r2SCAN+D3(BJ) run on nitronium nitrate (N2O5) (space group P63/mmc), at 1 GPa finished: electron effective mass m* = 7.87 m₀
GGA-PBEsol run on cubic zinc gallium selenide (space group #227) finished: electron effective mass m* = 0.04 m₀
HSE06 hybrid DFT run on orthorhombic zinc metastannate (space group #38) finished: electron effective mass m* = 0.29 m₀
rVV10 run on tetragonal carbon dioxide (space group #136), at 2 GPa finished: electron effective mass m* = 0.76 m₀